Simulation summary

crystal, space group, method, result
AtBr3Tl4, Cmmm, r2SCAN shifted to the HSE06 gap+SOC, static refractive index n(0) 2.42; ion-clamped dielectric constant 5.88; refractive index n (λ = 589 nm) 2.78; long-wavelength Δn 0.016; birefringence at 589 nm 0.049; direct absorption onset at α = 1 μm⁻¹ 2.01 eV
y-O7Si2Y2, -, DFT (r2SCAN), mean Bader atomic volume of yttrium 12.4 Å³; mean Bader atomic volume of silicon 2.9 Å³; mean Bader atomic volume of oxygen 15.8 Å³
C2H6N4O, P21/c, r2SCAN+rVV10, electron effective mass m* 2.00 m_e
Eu2Ge4K4O16U, P-1, DFT (r2SCAN), C44 32.0 GPa; C55 27.8 GPa; C66 37.3 GPa; C14 -2.9 GPa; C15 5.0 GPa; C16 0.2 GPa